First-principles data

Nb/Au(111) (single adatom) was studied in PBEsol (remark: the same calculation in r2SCAN+rVV10 missed its lab check on barriers; the adatom is metastable, as it's lower once it enters or rearranges the surface), where its Ea for hopping along the fast-diffusion direction equals 0.057 eV and its exchange diffusion barrier with a surface atom equals 0.335 eV.